Calculated properties

Calculations on an interstitial C defect in the near-interface region of a SiO2/4H-SiC(11-20) stack (0.7 Å from interface 2 inside 4H-SiC, 1 C + 3 Si bonds in charge state +2, 1 C + 3 Si in charge state -2) with TASK (remark: one site in one model; includes a wider rearrangement of the stack; the defect moves or rebonds away from this site; not converged with the cell's size; the same calculation in HSE06 missed its lab check) yield an effective correlation energy U_eff at charge state -1 of -0.78 eV.
With TASK, we obtain for an N vacancy near the interface of pseudomorphic Al0.5Ga0.5N on GaN(0001) (3.5 Å deep in Al0.5Ga0.5N, from interface 1 (Ga-polar (0001) GaN against Al0.5Ga0.5N), coordinated by 2 Al and 2 Ga) (remark: one site in one model; the same calculation in HSE06 missed its lab check) an effective correlation energy U_eff at charge state +2 of -0.32 eV, an effective correlation energy U_eff at charge state +1 of 2.91 eV and an effective correlation energy U_eff at charge state 0 of 0.33 eV.